monolayer of GeS isostructural with SnS, under -2% biaxial strain, homogeneous polarization switching with fixed lattice constants by HSE06 on r2SCAN+rVV10 geometries (remark: not checked against measurements; not at this method's own saddle) → polarization switching barrier 518.39 meV per 4-atom cell